First-principles data

Ag2PbSe2Te in Cmc2_1
functional: r2SCAN
volume per atom: 30.8 A^3/atom